Computed values

We ran vdW-DF3-opt2 on cubic Hf$_6$Zr$_2$N (hafnium zirconium nitride) (space group Fm$\bar{3}$m) and found that its theoretical E$_{gap}$ is 0.00 eV.
When a Ge-for-Si substitution (Ge$_\text{Si}$) (site 1 of 2) in hexagonal Pt$_2$Si (5.56% Ge) is calculated with DFT (PBEsol), the mean density of states in a window of roughly ±0.4 eV centred on E$_F$ is 0.207 states/eV per atom.
We ran DFT (PBEsol) on a neutral Ca-on-Al antisite (Ca$_\text{Al}$) in hexagonal CaCu$_2$Al intermetallic (space group P6$_3$/mmc) (32-atom cell, from the pure elements) (remark: doubtful) and found that its energy of formation is 2.06 eV.
When a neutral Cl monovacancy (V$_\text{Cl}$) in a sheet of LaH$_2$Cl (72-atom cell) is calculated with hybrid DFT (HSE06) (remark: doubtful), the VBM depth below vacuum is 4.59 eV.